Computed values

crystal & space group & method & remark & Debye temperature derived from elastic moduli [K] \\
\hline
Bi2 Cs2 K2 Li1 Rb1 & R3m & r²SCAN & - & 113.4 \\
Ta5Pd & Cmmm & MACE-MPA-0 (machine-learned potential) & - & 237.6 \\
Na3FeSiCO7 & P21/m & PBEsol & not the ground state & 427.4 \\
Ca$_{6}$Mg$_{5}$Al & #71 & PBEsol & - & 321.7 \\
ZrTl$_{2}$Ga & #69 & r²SCAN & - & 233.3 \\
RbTlIn$_{2}$I$_{2}$Cl$_{2}$ & #10 & PBEsol0+SOC & - & 114.2 \\
Ti$_{5}$CuNi$_{2}$ & #139 & PBEsol & - & 293.2 \\
Ga$_{3}$NPSb & #44 & PET-MAD-S 1.6 (machine-learned potential) & - & 317.5 \\